Simulation summary

With PBEsol, we obtain for monoclinic In2PAs (#6) ((100)-plane biaxial strain: +1%) an E_strain of 1.631 meV per atom and a direction-averaged in-plane stress σip (positive for tension) of 0.923 GPa.